* a-In–Ga–Zn–O with cation ratio In:Ga:Zn = 4:2:3, O atom (bonded to 3 In; to 3 In and 1 Zn without the defect; 2.91 Å from the defect) at interstitial H (charge -1; as a hydroxyl; nearest metals Zn at 2.4 Å, In at 2.7 Å, In at 2.8 Å, In at 2.8 Å and Ga at 3.4 Å): DFT-r2SCAN (remark: such values missed their lab check; a learned potential made the glass; it may ionize in a larger cell; metals trap two of the electrons, and in HSE06 such forms are almost never as stable as charge +1; includes a lasting rearrangement of the glass) nuclear quadrupole coupling constant C_Q of ¹⁷O 3.89 MHz, electric field gradient asymmetry parameter 0.88